{"formula": "non-crystalline Ga-Zn oxide of metal composition Ga:Zn = 1:1", "case": "Ga atom (neighbours O at 1.86, 1.86, 1.88 and 2.04 Å; H at 1.77 Å; nearest metal Ga at 2.79 Å; 1.77 Å from the defect) at an O vacancy holding two H (charge +2; as one H on metal and a hydroxyl; the missing O was bonded to 2 Ga and 1 Zn; nearest metals Ga at 1.7 Å, Ga at 1.9 Å, Zn at 2.3 Å, Zn at 2.7 Å and Ga at 3.4 Å)", "xc": "LAK on r²SCAN geometries", "remark": "such values missed their lab check; a learned potential made the glass", "⁷¹Ga C_Q [MHz]": 13.3, "η (EFG)": 0.84}